We ran r²SCAN+SOC on C8H14N6S2Zn (P-1) and found that its valence-band spin splitting Δ_v is 0.00 meV, its α (VB spin splitting) is 0.00 eV Å, its magnitude of the conduction-band spin splitting is 0.00 meV and its spin-splitting parameter α of the conduction band is 0.00 eV Å.
We ran r²SCAN+SOC on BaNiRuO6 (No. 5) and found that its Ni orbital moment for magnetization along [−0.21 0 1] is 0.024 Bohr magnetons, its Ru orbital moment for magnetization along [−0.21 0 1] is -0.008 Bohr magnetons, its Ni orbital moment for magnetization along the b axis is 0.019 Bohr magnetons and its Ru orbital moment for magnetization along the b axis is -0.034 Bohr magnetons.
We ran r²SCAN+U on RbFeF4 (No. 123) and found that its m_e* in the ab plane is 34 m_e.
When Sr2Ag6Zn (No. 164) is calculated with r2SCAN meta-GGA, the modulus of rigidity is 13.7 GPa, the E-modulus is 38.1 GPa, the Poisson's ratio is 0.39, the volumetric mass density is 7.42 g cm⁻³, the bulk modulus B is 59.0 GPa and the Ranganathan–Ostoja-Starzewski anisotropy index is 2.8.
We ran r2SCAN meta-GGA on ordered W0.5Mo0.5Si2 (No. 123) and found that its electronic density of states N(E_F) with SO coupling is 0.07 per eV per atom.
When ordered W0.5Mo0.5Se1.5S0.5 (No. 156) is calculated with r²SCAN+rVV10, the band-gap shift per unit pressure is -15.6 meV/GPa, the calculated volume deformation potential of the band gap a_V is 0.62 eV, the calculated direct band gap deformation potential ∂E_g,dir/∂ln V is -1.47 eV and the bulk modulus B is 39.5 GPa.
When La3MgAlSe7 (No. 173) is calculated with r²SCAN+rVV10, the atomic volume is 25.8 A^3/atom.
We ran r²SCAN+rVV10 on Tl2AuSbBr6 (No. 1) and found that its mean Bader basin volume V_Bader of Tl is 33.0 Å3, its mean Bader basin volume V_Bader of Au is 26.2 Å3, its mean Bader basin volume V_Bader of Sb is 20.6 Å3 and its mean Bader basin volume V_Bader of Br is 36.0 Å3.
We ran r2SCAN meta-GGA on Pb2O3 (No. 62) and found that its bulk modulus divided by modulus of rigidity is 2.69, its longitudinal wave velocity is 4.29 km/s, its sound velocity v_T (shear mode) is 2.14 km/s, its mean sound speed is 2.40 km/s, its θ_Debye is 290 K and its κ_L,min is 0.78 W m-1 K-1.
We ran r2SCAN meta-GGA on PdPtZnIn (No. 216) and found that its reflectance (λ = 450 nm) is 35 %, its reflectance (λ = 550 nm) is 53 %, its reflectance (λ = 633 nm) is 72 % and its reflectance (λ = 650 nm) is 75 %.
We ran r2SCAN meta-GGA on ZrFe5P3 (No. 62) and found that its maximum spin moment within an atomic sphere is 2.76 Bohr magnetons, its mean spin-splitting energy over the uppermost 1 eV of the occupied bands is 0.011 eV, its mean spin splitting ⟨ΔE_s⟩ of the empty bands (lowest 1 eV) is 0.011 eV and its max. current spin polarization P_max is 24 %.
When AuRhSnS3 (No. 63) is calculated with r2SCAN meta-GGA, the volumetric mass density is 6.98 g cm⁻³.
When V4W5Mo (C2/m) is calculated with r2SCAN meta-GGA, the ω_p is 5.95 eV, the square root of the mean-square Fermi velocity is 5.80 ×10⁵ m/s, the λ × ρ_0 is 8.78 ×10⁻¹⁶ Ω m², the min. plasma freq. is 5.60 eV, the maximum plasma frequency is 6.29 eV and the product of resistivity and electron mean free path along the most favourable axis is 7.95 ×10⁻¹⁶ Ω m².
When Pd2VAl (No. 123) is calculated with r2SCAN meta-GGA, the ρλ figure of merit along the worst transport axis is 16.5 ×10⁻¹⁶ Ω m².
When Co(PF6)2 (P-1) is calculated with r²SCAN+U+rVV10, the Néel transition temperature is 0.85 K, the MFA critical temperature T_c is 1.9 K, the Curie–Weiss temperature is -1.6 K, the spin wave (SW) bandwidth W_SW is 0.36 meV, the max. magnon speed is 0.20 km/s and the lowest magnon velocity is 0.01 km/s.
We ran r²SCAN shifted to the HSE06 gap on Y2GeO4(CO3) (P-1) and found that its static index of refraction (electronic only) is 1.80, its ε_∞ is 3.25, its n(589 nm) is 1.82, its Δn(λ → ∞) is 0.079, its optical birefringence at 589 nm is 0.083 and its reciprocal dispersive power is 57.